| compound | case | method | remark | change in peak tensile stress relative to the pristine grain boundary [%] |
|---|---|---|---|---|
| fcc Au with Sn in place of Au at its Σ7 (321)[-111] symmetric tilt grain boundary | 0.32 nm² of boundary per Sn atom, tensile test along the boundary normal at T = 0 K, in-plane lattice constants held fixed, 44-site bicrystal, shortest in-plane dimension 5.1 Å, boundary separation 12 Å | RPBE | not checked against measurements | -23.2 |